Simulation summary

formula	system	method	remark	result
amorphous In-Ga-Zn oxide (In:Ga:Zn = 3:2:1)	O atom (neighbours Ga at 1.82 Å (which has 5 O), Zn at 1.91 Å (4 O), Zn at 1.93 Å (5 O)), defect-free, quenched sample 4	HSE06 ΔSCF on r2SCAN geometries	not checked against measurements; a learned potential made the glass	O 1s binding energy relative to the average for oxygen in the defect-free film -0.13 eV
Hf₀.₅Zr₀.₅O₂ on SiO₂/Si(001)	O atom (bonded to 2 Si at 1.63 to 1.65 Å with an angle of 166°; 4.7 Å from the defect's centre; 2.6 Å into the amorphous SiO2 from the Si/SiO2 interface at the channel's lower face) at an O vacancy (charge 0; 0.9 Å into the amorphous Hf0.5Zr0.5O2 from the SiO2/Hf0.5Zr0.5O2 interface nearest the channel's lower face) in a stack	r2SCAN ΔSCF on HSE06 geometries	atoms' shifts narrowly missed their lab check; one small model of the interface	O 1s chemical shift relative to the same atom in the absence of the defect -0.21 eV
amorphous In-Ga-Zn oxide (In:Ga:Zn = 3:1:2)	O atom (of a hydroxyl; neighbours In at 2.08 Å (which has 6 O), In at 2.13 Å (6 O), Zn at 2.15 Å (5 O); H at 1.005 Å; 1.01 Å from the defect) at interstitial H (charge +1; as a hydroxyl; nearest metals In at 2.5 Å, Ga at 2.5 Å, In at 2.6 Å, In at 2.7 Å and Zn at 2.8 Å)	HSE06 ΔSCF on r2SCAN geometries	a learned potential made the glass; without the cell's charged background, about 0.2 eV higher per unit of positive charge	O 1s binding energy relative to the average for oxygen in the defect-free film 1.19 eV
Al₂O₃ on the As-terminated In₀.₅Ga₀.₅As(001) surface	added O atom (bonded to 1 H at 0.97 Å, 1 Al at 1.83 Å and 1 As at 2.00 Å; 0.2 Å into the In0.5Ga0.5As from the interface) at an As dangling bond (backed by one Al, one Ga and one In) with added OH (charge 0; 0.6 Å into the In0.5Ga0.5As from the interface) in a stack	PBEsol ΔSCF on HSE06 geometries	atoms' shifts narrowly missed their lab check; one small model of the interface; the alloy is an ordered stand-in; includes this model's interface dipole	O 1s CLS vs. mean BE inside defect-free a-Al₂O₃ 0.06 eV; O 1s binding energy shift due to initial-state effects, relative to the line averaged over the interior of the amorphous Al₂O₃ before the defect is introduced 1.04 eV; total minus initial-state O 1s BE shift, both measured from the mean line inside the amorphous Al₂O₃ with the defect absent -0.98 eV